Computed values

Calculations on CoPt3Ni3 (Imm2) (on the lattice of CoAu3Ni3) with HISS yield a net magnetization of 0.88 Bohr magnetons per atom.